{"formula": "monoclinic InAl2As3", "sg": "Cm", "xc": "PBEsol", "direction-averaged hole mass m_h (harmonic mean) [m_e]": 0.174}
{"formula": "monoclinic Ir2Sb2TeS", "sg": "P2_1", "xc": "TASK", "direction-averaged hole mass m_h (harmonic mean) [m_e]": 0.325}
{"formula": "NaH3O2", "sg": "Pbca", "case": "sheet, 2 layers", "xc": "MS1", "remark": "doubtful", "direction-averaged hole mass m_h (harmonic mean) [m_e]": 6.955}
{"formula": "monoclinic Ba2SrCaSe3S", "sg": "Pm", "xc": "r2SCAN", "direction-averaged hole mass m_h (harmonic mean) [m_e]": 0.519, "energy relative to the composition-weighted average of Ba2SrCaSe4 and Ba2SrCaS4 in their P2/m forms [meV per atom]": 3.273}